| formula | symmetry | system | functional | remark | result | measured |
|---|---|---|---|---|---|---|
| 8H-zinc monosulfide | - | substitutional vanadium impurity at the Zn site (site 2 of 4), on 1 of 24 sublattice sites | SCAN0 | doubtful: the run may have ended in a false, metastable or unconverged electronic or spin state | theoretical widest DOS gap near the Fermi level E_F 2.099 eV; theoretical E_LUMO − E_HOMO 0.000 eV | undoped ZnS (8H, P63mc): band gap 3.83 eV |
| tetragonal Ba2CuNi3P8 | #115 | - | DFT-r2SCAN | - | density ρ 5.080 g/cm^3; average nearest-neighbor distance 2.364 Å; cell parameter a 6.547 Å; unit cell dimension c 5.812 Å; mean separation ⟨d⟩ between nickel and its 4 closest neighbors 2.212 Å; mean separation ⟨d⟩ between copper and its 4 closest neighbors 2.294 Å | - |
| rhombohedral CsEuS2 | #166 | (11-20) facet, 4.1-Å-thick slab | DFT-r2SCAN | - | ionisation energy 4.8 eV | - |
| rhombohedral Ca2RhAl3 | #166 | neutral antisite Ca on the Al sublattice, 24-atom supercell, referenced to the pure elements | r2SCAN+SOC | - | energy of formation 2.1 eV | - |
| Sn4SeTe3 | P2/c | (010) surface, 8.8 Å film | optB88-vdW | - | ionisation energy 4.4 eV | - |
| cubic Ti3Ga2N | #213 | neutral missing Ti atom, simulation box of 24 atoms | vdW-DF | - | density of electronic states g(E) within roughly 0.4 eV on either side of the Fermi level 0.671 states/eV per atom | - |
| orthorhombic MgHg2S3 | #36 | (100) facet, 18.4-Å-thick slab | DFT-HSE06 | - | surface energy γ 0.2 J m-2 | - |
| tetragonal LiAg3Br4 | #121 | substitutional Pb impurity at the Li site, on 1 of 4 sublattice sites | DFT-PBEsol | doubtful: it relaxed to a cell whose proportions differ from the given one's by over 8% | substitution energy E_sub 3.3 eV | - |